interstitial chlorine in low-density amorphous InGaZnO4 (5.53 g/cm³), site where it relaxes to chloride at q = -1, with Cl–Zn bonds of 2.27 and 2.49 Å, Fermi level at the CBM, referenced to ½Cl2 by HSE06 (remark: a learned potential made the glass; not checked against measurements; one site in one model) → charged-state formation energy (q = -1) -1.44 eV
methylated a-SiO2 representing SiOCH, with surface densities of 2.8 nm⁻² for Si-CH3 and 1.4 nm⁻² for OH, reaction O-H* + Hf(MeCp)2Me2 → O-Hf(MeCp)2Me* + CH4 (Hf(MeCp)2Me2 = dimethylbis(methylcyclopentadienyl)hafnium), cell footprint 1.45 nm² by r²SCAN+rVV10 (remark: one patch of a glass that a learned potential made; the slab may have a lower form) → Bader charge of the reacting O atom at the transition state -1.52 e, Bader charge of the reacting H atom at the transition state 0.54 e, Bader charge of the reacting Hf atom at the transition state 2.21 e, Bader charge of the reacting C atom at the transition state -0.51 e